| Compound | Space group | Theory | Volume [Å³/atom] |
|---|---|---|---|
| PbSb3OSe2S2F | C2/m | r²SCAN+rVV10 | 23.4 |
| Pd5SnSi | P4/mmm | DFT (r2SCAN) | 15.7 |
| Ag2HgGeTe2S2 | C2 | r²SCAN+rVV10 | 26.4 |
| Sr3LaAgMn2O9 | P3 | r²SCAN+U | 13.2 |